Computed values

## β-Si3N4 (P63/m), Ti on Si's site, neutral, 1e20 defects/cm³, averaged over directions
r2SCAN + T-matrix and Boltzmann transport results
remark: this method missed its lab check; this method makes the pure crystal's conductivity far too high
additional thermal resistivity at 300 K: 4.5 m K/kW